DFT results

r2SCAN+rVV10 predicts that Li2Te (110) deposited on CdTe (110) has an ideal work of separation (W_sep) of 0.74 J/m², a shortest film–substrate distance of 2.78 Å and an interfacial dipole energy of -0.53 eV. r2SCAN+rVV10 gives TiAl (001) deposited on BaGeO3 (001) (remark: this method failed a lab check: work of separation) an ideal work of separation (W_sep) of 1.66 J/m². r2SCAN+rVV10 gives P-3m1 La2O3(01-11) on P-3m1 Ac2O3(01-11) an ideal work of separation (W_sep) of 1.87 J/m², a shortest film–substrate distance of 2.37 Å and an interfacial dipole energy of 0.05 eV. r2SCAN+rVV10 predicts that B-terminated ZrB2 (0001) with a Zr (0001) overlayer has a separation work of 8.29 J/m², a work of adhesion (lesser of the work of separation and twice the metal surface energy) of 3.90 J/m², a θc of 0 deg and a metal–substrate distance of 1.71 Å.